DFT results

We ran r2SCAN on Ge7Si (space group Cm) (+0.75% uniaxial strain along [100]) and found that its maximum first-shell bond length around silicon is 2.420 Å and its mean strain normal to the load axis is -0.119 %.

We ran HSE06 on zinc silicon phosphide (space group Pna2<sub>1</sub>) (+0.75% uniaxial strain along [100]) and found that its maximum first-shell bond length around silicon is 2.265 Å and its mean strain normal to the load axis is -0.169 %.

We ran r2SCAN on C49 zirconium disilicide (+1% biaxial strain in the (010) plane) and found that its maximum first-shell bond length around silicon is 2.978 Å and its strain perpendicular to the (010) plane is -0.786 %.

When Pt<sub>6</sub>Pd<sub>2</sub>Si (space group Immm) is calculated with r2SCAN, the maximum first-shell bond length around silicon is 2.741 Å.

When thortveitite-type indium disilicate (+0.8% uniaxial strain along [001]) is calculated with HSE06, the maximum first-shell bond length around silicon is 1.635 Å and the mean strain normal to the load axis is -0.270 %.

We ran r2SCAN on orthorhombic barium disilicide (+0.75% biaxial strain in the (010) plane) and found that its maximum first-shell bond length around silicon is 2.414 Å and its strain perpendicular to the (010) plane is -0.500 %.

When Ru<sub>2</sub>LaSi (space group Cmcm) (at 4 GPa) is calculated with r2SCAN, the maximum first-shell bond length around silicon is 2.464 Å and the volumetric change is -2.666 %.

When Zr2WRu3Si3 (space group Amm2) (-3% biaxial strain in the (001) plane) is calculated with r2SCAN, the maximum first-shell bond length around silicon is 2.753 Å and the strain perpendicular to the (001) plane is 2.744 %.